DFT results

Within PBEsol on HSE06 geometries, the N_O–N_O pair in ZnO (charge -1, spin 1/2, about Cs symmetry, nucleus: Zn with 1 N at 1.96 Å and 3 O at 1.98 to 2.00 Å, 1.96 Å from the atom with the most spin) is found to have a quadrupole coupling constant of ⁶⁷Zn of -8.70 MHz and a Voronoi spin population of the atom of 0.039 electrons. Within hybrid DFT (HSE06), the H_i–Zn_Ga pair in monoclinic InGaZnO4 (P2/m) (Ga and Zn ordered in rows, charge +1, spin 1/2, about C1 symmetry, nucleus: Zn with 5 O at 1.93 to 2.17 Å, part of the defect, 2.06 Å from the atom with the most spin) is found to have a quadrupole coupling constant of ⁶⁷Zn of 18.7 MHz, an EFG asymmetry parameter η of 0.56, a Voronoi spin population of the atom of -0.002 electrons, a PAW-sphere s spin population of the atom of -0.003 electrons, a p-orbital spin population in the atom's PAW sphere of -0.005 electrons and a N_d↑ − N_d↓ in the atom's PAW sphere of 0.006 electrons.